We ran rev-vdW-DF2 on CH2N* on Ru(0001) and found that its nearest-neighbour C_ads–Ru_surf distance is 2.21 Å, its nearest-neighbour N_ads–Ru_surf distance is 2.01 Å, its intra-adsorbate C–H bond length is 1.09 Å and its intra-adsorbate C–N bond length is 1.37 Å.